compound & case & functional & remark & electric displacement field at the center of the film [μC cm⁻²] \\
\hline
a shorted capacitor of wurtzite Al0.67Sc0.33N (0001) between Ti-ended TiN(111) electrodes & 8 cation planes thick, ordered alloy with zigzag chains of the rarer cation, rock-salt TiN strained to fit the film, single domain, with 1/3 O added for each outermost cation at its top interface, polarized away from the top interface & r2SCAN+rVV10 & not checked against measurements; the electrode is strained by up to 5.6%; an interface reacted; sensitive to spin; carriers spilled into the film in r2SCAN+rVV10, so barriers and fields reflect a pinned band edge, not the interface & 122.6 \\